dimer-reconstructed Si(100)-(2×1) surface with each dimer atom capped by one F, etch step (*Si)2(*SiF)Si• + HBr(g) → (*Si)2(*SiF)SiBr + H(g) (the dangling bond taking Br from HBr), 1.18 nm² slab cell by transition-state theory on rev-vdW-DF2//r2SCAN+rVV10 (remark: r2SCAN+rVV10 missed its lab check on barriers; semilocal DFT tends to lower or remove radicals' barriers) → log10 of the rate in s⁻¹ at which a free site reacts over the barrier with the gas at 1 Torr, 25 °C -1.7, log10 of the rate in s⁻¹ at which a free site reacts over the barrier with the gas at 1 Torr, 250 °C 0.7, log10 of the rate in s⁻¹ at which a free site reacts over the barrier with the gas at 1 Torr, 600 °C 2.3, log10 of the rate coefficient in s⁻¹ for crossing the activation barrier from the adsorbed state, 25 °C 3.8, log10 of the rate coefficient in s⁻¹ for crossing the activation barrier from the adsorbed state, 250 °C 7.9, log10 of the rate coefficient in s⁻¹ for crossing the activation barrier from the adsorbed state, 600 °C 10.1